DFT results

DFT (r2SCAN) gives NiCu (Pnma, orthorhombic) an unscreened plasma frequency of 4.95 eV, a square root of the mean-square Fermi velocity of 2.86 ×10⁵ m/s, a bulk resistivity × electron mean free path of 9.54 ×10⁻¹⁶ Ω m², a ħω_p,min of 4.64 eV, a largest principal value of ω$_{p}$ of 5.23 eV and a product of bulk resistivity and mean free path (ρ$_{0λ}$) along the optimal axis of 8.11 ×10⁻¹⁶ Ω m².
DFT (r2SCAN) gives CoGe$_{4}$ (P3$_{1}$21, trigonal) an unscreened plasma frequency of 1.87 eV, a square root of the mean-square Fermi velocity of 3.03 ×10⁵ m/s, a bulk resistivity × electron mean free path of 45.7 ×10⁻¹⁶ Ω m², a ħω_p,min of 1.26 eV, a largest principal value of ω$_{p}$ of 2.71 eV and a product of bulk resistivity and mean free path (ρ$_{0λ}$) along the optimal axis of 23.3 ×10⁻¹⁶ Ω m².
DFT (r2SCAN) predicts that Ca$_{2}$AgAu$_{4}$Al$_{3}$ (P-4m2, tetragonal) has an unscreened plasma frequency of 5.42 eV, a square root of the mean-square Fermi velocity of 7.45 ×10⁵ m/s, a bulk resistivity × electron mean free path of 13.1 ×10⁻¹⁶ Ω m², a ħω_p,min of 4.06 eV, a largest principal value of ω$_{p}$ of 5.99 eV and a product of bulk resistivity and mean free path (ρ$_{0λ}$) along the optimal axis of 10.7 ×10⁻¹⁶ Ω m².
DFT (r2SCAN) gives ZrAuZn$_{3}$ (P2$_{1}$/m, monoclinic) an unscreened plasma frequency of 3.40 eV, a square root of the mean-square Fermi velocity of 4.73 ×10⁵ m/s, a bulk resistivity × electron mean free path of 21.6 ×10⁻¹⁶ Ω m², a ħω_p,min of 2.71 eV, a largest principal value of ω$_{p}$ of 4.32 eV and a product of bulk resistivity and mean free path (ρ$_{0λ}$) along the optimal axis of 13.2 ×10⁻¹⁶ Ω m².
DFT (r2SCAN) predicts that Sr$_{2}$CuAu$_{3}$Al$_{4}$ (P-4m2, tetragonal) has an unscreened plasma frequency of 4.85 eV, a square root of the mean-square Fermi velocity of 6.53 ×10⁵ m/s, a bulk resistivity × electron mean free path of 14.1 ×10⁻¹⁶ Ω m², a ħω_p,min of 3.52 eV, a largest principal value of ω$_{p}$ of 5.39 eV and a product of bulk resistivity and mean free path (ρ$_{0λ}$) along the optimal axis of 11.2 ×10⁻¹⁶ Ω m².
DFT (r2SCAN) predicts that Zr$_{3}$RuO (Cmcm, orthorhombic) has an unscreened plasma frequency of 2.97 eV, a square root of the mean-square Fermi velocity of 3.44 ×10⁵ m/s, a bulk resistivity × electron mean free path of 20.4 ×10⁻¹⁶ Ω m², a ħω_p,min of 2.74 eV, a largest principal value of ω$_{p}$ of 3.29 eV and a product of bulk resistivity and mean free path (ρ$_{0λ}$) along the optimal axis of 18.0 ×10⁻¹⁶ Ω m².
DFT (r2SCAN) gives PdAl$_{2}$ (Fm-3m, cubic) an unscreened plasma frequency of 8.55 eV, a square root of the mean-square Fermi velocity of 11.4 ×10⁵ m/s and a bulk resistivity × electron mean free path of 7.85 ×10⁻¹⁶ Ω m².
DFT (r2SCAN) predicts that Sc8FeGa2 (C2/m) has an unscreened plasma frequency of 2.06 eV, a square root of the mean-square Fermi velocity of 2.35 ×10⁵ m/s, a bulk resistivity × electron mean free path of 28.9 ×10⁻¹⁶ Ω m², a ħω_p,min of 1.66 eV, a largest principal value of ω$_{p}$ of 2.48 eV and a product of bulk resistivity and mean free path (ρ$_{0λ}$) along the optimal axis of 22.0 ×10⁻¹⁶ Ω m².
DFT (r2SCAN) gives Ni$_{13}$Pt$_{2}$ (P-1, triclinic) an unscreened plasma frequency of 4.54 eV, a square root of the mean-square Fermi velocity of 3.15 ×10⁵ m/s, a bulk resistivity × electron mean free path of 10.6 ×10⁻¹⁶ Ω m², a ħω_p,min of 4.16 eV, a largest principal value of ω$_{p}$ of 4.77 eV and a product of bulk resistivity and mean free path (ρ$_{0λ}$) along the optimal axis of 8.98 ×10⁻¹⁶ Ω m².
DFT (r2SCAN) predicts that TlPuO (P4/nmm, tetragonal) has an unscreened plasma frequency of 3.05 eV, a square root of the mean-square Fermi velocity of 2.91 ×10⁵ m/s, a bulk resistivity × electron mean free path of 21.5 ×10⁻¹⁶ Ω m², a ħω_p,min of 1.59 eV, a largest principal value of ω$_{p}$ of 3.57 eV and a product of bulk resistivity and mean free path (ρ$_{0λ}$) along the optimal axis of 16.1 ×10⁻¹⁶ Ω m².
DFT (r2SCAN) gives BaPdAl$_{3}$ (I4mm, tetragonal) an unscreened plasma frequency of 4.82 eV, a square root of the mean-square Fermi velocity of 6.64 ×10⁵ m/s, a bulk resistivity × electron mean free path of 14.4 ×10⁻¹⁶ Ω m², a ħω_p,min of 4.28 eV, a largest principal value of ω$_{p}$ of 5.07 eV and a product of bulk resistivity and mean free path (ρ$_{0λ}$) along the optimal axis of 12.6 ×10⁻¹⁶ Ω m².
DFT (r2SCAN) predicts that La$_{2}$IrSn (Cmcm, orthorhombic) has an unscreened plasma frequency of 3.39 eV, a square root of the mean-square Fermi velocity of 5.20 ×10⁵ m/s, a bulk resistivity × electron mean free path of 24.9 ×10⁻¹⁶ Ω m², a ħω_p,min of 1.98 eV, a largest principal value of ω$_{p}$ of 4.28 eV and a product of bulk resistivity and mean free path (ρ$_{0λ}$) along the optimal axis of 19.4 ×10⁻¹⁶ Ω m².
DFT (r2SCAN) predicts that PdCrIrO$_{6}$ (P-31c, trigonal) has an unscreened plasma frequency of 1.01 eV, a square root of the mean-square Fermi velocity of 1.28 ×10⁵ m/s, a bulk resistivity × electron mean free path of 70.8 ×10⁻¹⁶ Ω m², a ħω_p,min of 0.92 eV, a largest principal value of ω$_{p}$ of 1.15 eV and a product of bulk resistivity and mean free path (ρ$_{0λ}$) along the optimal axis of 58.4 ×10⁻¹⁶ Ω m².
DFT (r2SCAN) predicts that PdPt$_{9}$Sb$_{2}$ (P4/mmm, tetragonal) has an unscreened plasma frequency of 3.20 eV, a square root of the mean-square Fermi velocity of 3.03 ×10⁵ m/s, a bulk resistivity × electron mean free path of 16.6 ×10⁻¹⁶ Ω m², a ħω_p,min of 2.47 eV, a largest principal value of ω$_{p}$ of 3.50 eV and a product of bulk resistivity and mean free path (ρ$_{0λ}$) along the optimal axis of 14.5 ×10⁻¹⁶ Ω m².
r2SCAN+rVV10 gives NiS$_{2}$ (P2$_{1}$/c, monoclinic) an unscreened plasma frequency of 0.28 eV, a square root of the mean-square Fermi velocity of 1.35 ×10⁵ m/s, a bulk resistivity × electron mean free path of 940 ×10⁻¹⁶ Ω m², a ħω_p,min of 0.26 eV, a largest principal value of ω$_{p}$ of 0.31 eV and a product of bulk resistivity and mean free path (ρ$_{0λ}$) along the optimal axis of 812 ×10⁻¹⁶ Ω m².
DFT (r2SCAN) predicts that Yb$_{3}$Ge$_{8}$ (P-1, triclinic) has an unscreened plasma frequency of 1.79 eV, a square root of the mean-square Fermi velocity of 2.08 ×10⁵ m/s, a bulk resistivity × electron mean free path of 35.1 ×10⁻¹⁶ Ω m², a ħω_p,min of 1.60 eV, a largest principal value of ω$_{p}$ of 2.01 eV and a product of bulk resistivity and mean free path (ρ$_{0λ}$) along the optimal axis of 28.9 ×10⁻¹⁶ Ω m².
DFT (r2SCAN) gives Mg$_{2}$Ru$_{2}$In (Cmmm, orthorhombic) an unscreened plasma frequency of 3.08 eV, a square root of the mean-square Fermi velocity of 4.33 ×10⁵ m/s, a bulk resistivity × electron mean free path of 25.6 ×10⁻¹⁶ Ω m², a ħω_p,min of 2.17 eV, a largest principal value of ω$_{p}$ of 4.26 eV and a product of bulk resistivity and mean free path (ρ$_{0λ}$) along the optimal axis of 13.8 ×10⁻¹⁶ Ω m².
DFT (r2SCAN) gives Ba$_{2}$Ag$_{15}$Ga$_{2}$ (R-3m, rhombohedral) an unscreened plasma frequency of 4.00 eV, a square root of the mean-square Fermi velocity of 5.75 ×10⁵ m/s, a bulk resistivity × electron mean free path of 19.2 ×10⁻¹⁶ Ω m², a ħω_p,min of 3.59 eV, a largest principal value of ω$_{p}$ of 4.71 eV and a product of bulk resistivity and mean free path (ρ$_{0λ}$) along the optimal axis of 14.5 ×10⁻¹⁶ Ω m².
DFT (r2SCAN) gives Cu3Ag (Imma) an unscreened plasma frequency of 8.63 eV, a square root of the mean-square Fermi velocity of 11.5 ×10⁵ m/s, a bulk resistivity × electron mean free path of 7.73 ×10⁻¹⁶ Ω m², a ħω_p,min of 8.60 eV, a largest principal value of ω$_{p}$ of 8.66 eV and a product of bulk resistivity and mean free path (ρ$_{0λ}$) along the optimal axis of 7.67 ×10⁻¹⁶ Ω m².
DFT (r2SCAN) gives Sc$_{4}$IrGa$_{12}$ (Im-3m, cubic) an unscreened plasma frequency of 3.84 eV, a square root of the mean-square Fermi velocity of 6.32 ×10⁵ m/s and a bulk resistivity × electron mean free path of 22.3 ×10⁻¹⁶ Ω m².
r2SCAN+rVV10 predicts that La$_{6}$PdTe$_{2}$ (P-62m, hexagonal) has an unscreened plasma frequency of 1.69 eV, a square root of the mean-square Fermi velocity of 2.03 ×10⁵ m/s, a bulk resistivity × electron mean free path of 39.5 ×10⁻¹⁶ Ω m², a ħω_p,min of 1.12 eV, a largest principal value of ω$_{p}$ of 2.46 eV and a product of bulk resistivity and mean free path (ρ$_{0λ}$) along the optimal axis of 21.6 ×10⁻¹⁶ Ω m².
DFT (r2SCAN) predicts that LiPd2Au5 (I4/mmm) has an unscreened plasma frequency of 6.36 eV, a square root of the mean-square Fermi velocity of 9.54 ×10⁵ m/s, a bulk resistivity × electron mean free path of 11.9 ×10⁻¹⁶ Ω m², a ħω_p,min of 6.05 eV, a largest principal value of ω$_{p}$ of 6.51 eV and a product of bulk resistivity and mean free path (ρ$_{0λ}$) along the optimal axis of 11.3 ×10⁻¹⁶ Ω m².
DFT (r2SCAN) predicts that HfPd$_{12}$Al$_{3}$ (P4/mmm, tetragonal) has an unscreened plasma frequency of 3.59 eV, a square root of the mean-square Fermi velocity of 3.45 ×10⁵ m/s, a bulk resistivity × electron mean free path of 15.6 ×10⁻¹⁶ Ω m², a ħω_p,min of 2.50 eV, a largest principal value of ω$_{p}$ of 4.03 eV and a product of bulk resistivity and mean free path (ρ$_{0λ}$) along the optimal axis of 13.1 ×10⁻¹⁶ Ω m².
DFT (r2SCAN) predicts that SrCu$_{5}$As$_{2}$ (Immm, orthorhombic) has an unscreened plasma frequency of 4.39 eV, a square root of the mean-square Fermi velocity of 6.26 ×10⁵ m/s, a bulk resistivity × electron mean free path of 16.4 ×10⁻¹⁶ Ω m², a ħω_p,min of 3.83 eV, a largest principal value of ω$_{p}$ of 4.76 eV and a product of bulk resistivity and mean free path (ρ$_{0λ}$) along the optimal axis of 14.1 ×10⁻¹⁶ Ω m².